1. wurtzite-derived zinc silicon nitride: DD-r2SCANH with spin-orbit coupling calculated band-gap energy 5.63 eV
2. MgBe₂Te₃ (space group Cc, no. 9), (010) surface: r2SCAN+rVV10 surface energy per unit area 0.52 J m-2
3. defect chalcopyrite cadmium gallium telluride: G₀W₀@r2SCAN (with r2SCAN's spin-orbit coupling added) calculated G0W0+SOC direct band gap 2.00 eV, calculated Eg,dir − Eg (G0W0+SOC) 0.00 eV
4. Ba₅Bi₃O₁₁ (space group Amm2, no. 38): r2SCAN total magnetic moment per atom 0.00 μB per atom
5. zinc-blende ZnS (space group F-43m): r2SCAN crystal density 4.13 g/cm3, formation energy ΔEcp relative to the most competing phases -601 meV per atom, cohesion energy 3.18 eV/atom [experiment: density = 4.09 g/cm³ (β, 300 K), cohesive energy = 3.17 eV per atom (β, 298 K)]
6. Sc₂HfN (space group Immm, no. 71), (010) surface: r2SCAN+rVV10 surface energy per unit area 1.69 J m-2
7. Hg₂BeTe₃ (space group Cmc2₁, no. 36): derived from HSE06, and from the study of doping limits (r2SCAN+rVV10, against HSE06's band edges) doping-limit window width 1.43 eV
8. Ca₂GaSbO₆ (space group P2₁/c, no. 14), (113̄) surface: r2SCAN VBM depth below vacuum 6.38 eV
9. Mg3PdCu (space group Cmcm): r2SCAN E_form -0.33 eV/atom
10. Sr8LuHf7N16 (space group C2/m): r2SCANh crystal density 8.48 g/cm3, formation energy ΔEcp relative to the most competing phases 52 meV per atom
11. MgWRu₂ (space group Fm3̄m, no. 225): r2SCAN crystal density 11.74 g/cm3, formation energy ΔEcp relative to the most competing phases -95 meV per atom, cohesion energy 5.74 eV/atom, DOS at the Fermi level 0.10 per eV per atom
12. G-phase Hf₆Co₁₆Ge₇: r2SCAN+rVV10 compression modulus 194 GPa